Hf2Zr2S5Se3, nanosheet
functional: PBEsol
conduction-band effective mass: 0.35 m_0

MnS (Fm-3m, cubic)
functional: LDA
a-axis lattice constant: 4.782 Å

rocksalt HfN, (001) surface plane, film 9.0 angstroms in thickness
functional: WC
remark: doubtful: it includes the strain energy of another functional's geometry
γ_surf: 1.73 J/m^2

FeCoNiAl (P4mm), (110) surface, 4.1 Å film
functional: PBEsol
WF: 4.82 eV

AlNbO4 (Cmmm, orthorhombic), (010) surface plane, film 9.7 angstroms in thickness
functional: LDA
E_vac − E_VBM: 7.35 eV

La2YH6F3 (R-3m, rhombohedral)
functional: r²SCAN
formation energy: -1.82 eV per atom

TaW2MoS8 (P-6m2, hexagonal), point defect As_S (site 4 of 4), 1 of 24 replaced
functional: PET-OMAD-S (machine-learned potential)
remark: doubtful: it includes the strain energy of another functional's geometry
substitutional energy: 2.17 eV

Ti4NiAl11 (P4mm, tetragonal), point defect V_Al^{0} (site 7 of 7), periodic cell with 32 atoms
functional: PBE
average outward relaxation of the first-neighbor shell around the defect: -0.031 Å
max. displacement of host atoms: 0.077 Å

SnSi5Ge6 (P3m1), In substituting for Sn, 1 in 4
functional: r²SCAN
remark: doubtful: the moment doesn't fit the electron count, so bands are partly filled on this k-mesh
M_tot per cell: 0.556 Bohr magnetons
largest local magnetic moment (spin contribution): 0.046 Bohr magnetons

antifluorite Rh2P, (111) surface plane, film 19.0 angstroms in thickness
functional: r²SCAN
WF: 4.62 eV

TaW2C3 (P-6m2, hexagonal), point defect V_C^{0} (next to 6 W), 24-site supercell, all Δμ = 0 relative to the elemental phases
functional: revTPSS
remark: doubtful: it includes the strain energy of another functional's geometry
energy of formation: 2.52 eV

Sn2S3Se (Imm2, orthorhombic), point defect N_S (site 3 of 3), 1 of 12 replaced
functional: r²SCAN
a-axis lattice constant: 7.373 Å
unit-cell parameter b: 7.529 Å
unit-cell parameter c: 10.45 Å
mean distance between the dopant and its 3 nearest neighbours: 2.201 Å
atomic volume change ΔΩ/Ω0: -1.557 %

MgCd2Cl6 (P-31m, trigonal), nanosheet, 3-layer-thick film
functional: revPBE+D3(BJ)
conduction-band effective mass: 0.48 m_0

SrNb3O6 (R3m), Y substituting for Sr, 1 in 7
functional: r²SCAN
substitutional energy: -0.36 eV

Cu3Au-type Pt3Mn, (111) surface plane, film 11.3 angstroms in thickness
functional: PET-OMat-S (machine-learned potential)
γ_surf: 1.56 J/m^2

SnSb2S2Te2 (R3m), As substituting for Te (3-fold site), 1 in 8
functional: optB88-vdW
remark: doubtful: it includes the strain energy of another functional's geometry
substitutional energy: 0.17 eV

Al2Cu (C2/m, monoclinic), (100) surface plane, film 20.1 angstroms in thickness
functional: LDA
mean density of states in a window of roughly ±0.2 eV centred on EF: 0.319 states/eV per atom

NaFeAs (P4/nmm, tetragonal), (100) surface plane, film 7.9 angstroms in thickness
functional: PBEsol
remark: doubtful: it includes the strain energy of another functional's geometry
γ_surf: 1.22 J/m^2

MnFeNi (Pmmm, orthorhombic), (110) surface plane, film 8.0 angstroms in thickness
functional: PBEsol
remark: doubtful
γ_surf: 2.64 J/m^2

CaYAsS (P4/mmm, tetragonal)
functional: PBEsol
remark: without LO-TO splitting
ω_max(Γ): 255 1/cm

CdHg4S5 (I-4m2, tetragonal), point defect Hg_i^{0}, 30-site supercell, all Δμ = 0 relative to the elemental phases
functional: PBEsol
energy of formation: 2.06 eV

SnSi2Ge3 (Cm, monoclinic), point defect C_Ge (next to 2 Si and 2 Sn), doped at 1 in 15, biaxially strained by +2.4% in the (001) plane
functional: PET-OMat-S (machine-learned potential)
substitutional energy: 1.79 eV

TaVO5 (Pmm2, orthorhombic), point defect N_O (site 3 of 6), N doping level: 10%
functional: PBE
calculated largest eigenvalue gap in the neighborhood of the Fermi level: 0.363 eV
calculated E_LUMO − E_HOMO: 0.000 eV

GeSn5N8 (F-43m)
functional: HSE03
calculated largest eigenvalue gap in the neighborhood of the Fermi level: 1.307 eV
calculated E_LUMO − E_HOMO: 1.307 eV

LiNbO3-type ZnGeO3 (R3c)
functional: PBEsol
atomic volume: 9.6 A^3/atom

TiGeSi (F222, orthorhombic), (110) surface plane, film 4.3 angstroms in thickness
functional: PET-MAD-S 1.6 (machine-learned potential)
γ_surf: 1.81 J/m^2

SnSSe (P3m1, trigonal), nanosheet, 2-layer-thick film
functional: PBE+D3
E_vac − E_VBM: 6.31 eV

Mn3Al (Fm-3m)
functional: PBE
remark: not the ground state; doubtful: the run may have ended in a false, metastable or unconverged electronic or spin state
formation energy: -0.09 eV per atom

GaAlN2 (Cm, monoclinic), point defect Ge_Ga (site 1 of 3), 1 of 9 replaced
functional: r²SCAN+SOC
remark: doubtful: it includes the strain energy of another functional's geometry
substitutional energy: 3.18 eV

InAl4P5 (R3m, rhombohedral)
functional: PBE
conduction-band effective mass: 0.35 m_0

tetragonal PbTiO3 (P4mm, tetragonal), point defect H_O (next to 1 Ti), H doping level: 16.7%
functional: WC
remark: doubtful: the moment doesn't fit the electron count, so bands are partly filled on this k-mesh
M_tot per cell: 0.568 Bohr magnetons
largest local magnetic moment (spin contribution): 0.239 Bohr magnetons

CuPt-ordered InGaP2 (R3m)
functional: PBE0@PBE
calculated largest eigenvalue gap in the neighborhood of the Fermi level: 2.104 eV
calculated E_LUMO − E_HOMO: 2.104 eV
experiment: band gap = 1.8 eV (CuPt-ordered, 298 K, approximate, spontaneously ordered sample)